Simulation summary

| Compound | Symmetry | Theory | Calculated smallest direct gap [eV] | Median energy of the optical transitions [eV] |
|---|---|---|---|---|
| tetragonal antimony(III) oxychloride | P4/nmm | HSE03 | 3.609 | 6.647 |